Cu4NbTi4W3 (space group P-1) | HSE | theoretical E_gap: 0.00 eV
Zn5CdSnO8 (space group Immm) | HSE | theoretical E_gap: 2.17 eV
O5Ta2 (space group C2/m) | LAK | theoretical E_gap: 3.95 eV; vs observed: O5Ta2 (phase not stated): band gap 4.0 eV
ordered Rb0.5K0.5P3 (space group I422) | GW (G0W0 from r2SCAN) | theoretical E_gap: 2.22 eV
Cs3SO4H (space group P-43m), -1% uniaxial strain along [111] | DD-PBE0 | theoretical E_gap: 5.53 eV
Zr2N2O (space group I4/mmm) | HSE | theoretical E_gap: 2.72 eV
CS2 (space group Cmce), at 2 GPa | HSE12s | theoretical E_gap: 3.55 eV
AsBaF (space group Cmcm) | HSE | theoretical E_gap: 0.00 eV